Crystal, Symmetry, System, Functional, Remark, Result, experiment
lanthanum fluorosulfide (LaSF), "P6̄m2, hexagonal", "selenium-on-fluorine substitution (Se_{F}), site fraction 1/18", GGA-PBEsol, -, substitution energy 6.88 eV, -
As2 B5 P2 Sb1, "Imm2, orthorhombic", "gallium-on-boron substitution (Ga_{B}) (next to 2 As and 2 Sb), site fraction 1/25", vdW-DF3-opt1, doubtful: it includes the strain energy of another functional's geometry, substitution energy 1.20 eV, -
In1 Pd3(100) surface, "Pmmn, orthorhombic", thickness t = 6.9 Å, HSE, -, work function 4.63 eV, -
Ir1 N2 Sr2(001) surface, "I4/mmm, tetragonal", thickness t = 12.4 Å, GGA-PBEsol, -, surface energy 0.74 J/m², -
Co1 Ni2 Pd1 Si4, "Pm, monoclinic", "platinum-on-nickel substitution (Pt_{Ni}) (6-fold site), doped with 25% platinum", revTPSS, -, density of states within about 0.4 eV of the Fermi level 0.285 states/eV per atom, -
Ge2 I8 K3 Rb1, "Amm2, orthorhombic", -, HSE, -, volume 44.4 Å³ per atom, -
anti-B-sesquioxide-type magnesium nitride(001) surface, -, thickness t = 10.6 Å, HSE, -, calculated band gap 0.46 eV, "bulk Mg3N2 (anti-bixbyite, Ia-3): band gap 2.8 eV"
Au8 Ba1 Ni4, "I4/mmm, tetragonal", "neutral oxygen interstitial defect (Oᵢ), 26-atom supercell", HSE, -, density of states within about 0.4 eV of the Fermi level 0.426 states/eV per atom, -
cinnabar-type HgSe, P3221, "Mo substituting for Hg, 1 in 12", r2SCAN+rVV10, doubtful, substitution energy 1.23 eV, -
Ga1 S3 Te4 Y8, "R3̄m, rhombohedral", "phosphorus-on-tellurium substitution (P_{Te}) (site 1 of 2), site fraction 1/8", r2SCAN+SOC, doubtful: it includes the strain energy of another functional's geometry, substitution energy -0.38 eV, -
Au1 In3 Zr4(110) surface, "P4/mmm, tetragonal", thickness t = 11.0 Å, HSE, -, work function 3.89 eV, -
Se3 Y4 Zn1, "I4/mmm, tetragonal", "neutral vacancy on the selenium sublattice (V_{Se}) (site 1 of 2), 32-atom simulation cell, with respect to the elemental phases", MACE-MPA-0 (machine-learned potential), -, formation energy 4.06 eV, -
Cd2 Mg2 S3 Se1, "Amm2, orthorhombic", -, MACE-MPA-0 (machine-learned potential), -, shear modulus (Hill average) 15.36 GPa; Young's modulus (Hill average) 41.78 GPa; Poisson's ratio (Hill average) 0.360; longitudinal speed of sound in a polycrystal 4.401 km/s; transverse speed of sound in a polycrystal 2.057 km/s; elastic Debye temperature 233.8 K, -
As2 Ga1 In5 Sb4(100) surface, "C2, monoclinic", thickness t = 6.7 Å, PET-MAD-S 1.6+D3(BJ) (machine-learned potential), -, surface energy 0.62 J/m², -
Cd1 Se4 Sn3(110) surface, "P4/mmm, tetragonal", thickness t = 8.8 Å, GGA-PBEsol, -, density of states within about 0.2 eV of the Fermi level 0.087 states/eV per atom, -
Cu2 Hg1 S2 Se2 Sn1, "C2, monoclinic", "chlorine-on-sulfur substitution (Cl_{S}), site fraction 1/8", GGA-PBEsol, -, substitution energy 0.22 eV, -
Ga4 Sb2 Sn1 Te1, "I4̄2m, tetragonal", "chlorine-on-tellurium substitution (Cl_{Te}), site fraction 1/4", GGA-PBEsol, -, calculated gap between filled and empty levels 0.000 eV, -
ordered GeS₀.₅Te₀.₅, "Pmc2₁, orthorhombic", "freestanding sheet, 1L", LDA, -, ionization potential 4.73 eV, -
Fe1 Mn1 Sn4(100) surface, "I422, tetragonal", thickness t = 9.7 Å, GGA-PBEsol, -, density of states within about 0.2 eV of the Fermi level 0.854 states/eV per atom; spin polarisation near the Fermi level -35.28 %; largest spin moment on one atom 3.130 μB, -
SnPt3S8, P-3m1, -, rVV10, -, bulk modulus 48 GPa, -
Hf3 Se1 Te7 Zr1, "Cm, monoclinic", "freestanding sheet, 1L", vdW-DF, -, work function 4.74 eV, -
S1 Se1 W1, "Pmma, orthorhombic", "freestanding sheet, 2 monolayers", r2SCAN+D3(BJ), -, cleavage energy 0.49 J/m², -
Li2YBiTe4, P2/m, "neutral Te interstitial, 32-atom cell, from the pure elements", PET-OMat-S (machine-learned potential), -, formation energy 1.61 eV, -
Sn3Si13, Cm, "neutral Sn vacancy (site 1 of 3), 32-atom cell, Si-rich", r²SCAN, doubtful, formation energy 3.02 eV, -
C1 Cr1 N2 Ti2(010) surface, "Immm, orthorhombic", thickness t = 8.3 Å, HSE, doubtful: it includes the strain energy of another functional's geometry, surface energy 1.52 J/m², -
Ni3 Pt1, "C2/m, monoclinic", -, SCAN+rVV10, -, net magnetic moment 0.65 μB per atom, Ni0.75Pt0.25 (alloy): saturation moment per atom 0.44 μB
As1 In4 P1 Sb2, "I4̄, tetragonal", -, LDA, -, calculated band gap 0.00 eV, -
Mo1 S1 Se1, "Pnnm, orthorhombic", -, HSE06+D3, -, median energy of the optical transitions 4.925 eV, -
Sc1 Se2 Y1, "P3̄m1, trigonal", "neutral scandium on the selenium site (Sc_{Se}), 36-atom simulation cell, with respect to the elemental phases", HSE, doubtful: it includes the strain energy of another functional's geometry, formation energy 7.46 eV, -
Ga1 Ni2 Sb1 Zr2(110) surface, "I4̄2d, tetragonal", thickness t = 10.5 Å, r²SCAN, -, work function 3.90 eV, -
Co2 Cu3 Pt2(100) surface, "C2/m, monoclinic", thickness t = 10.2 Å, HSE, -, density of states within about 0.2 eV of the Fermi level 0.378 states/eV per atom; spin polarisation near the Fermi level -27.26 %; largest spin moment on one atom 2.460 μB, -
Y6MnAs2, P-62m, "(10-10) surface, 13.5 Å film", r²SCAN, -, mean distance to the nearest neighbour 2.974 Å; distance between the film's outermost nuclei 12.11 Å; shortest distance between two atoms 2.894 Å, -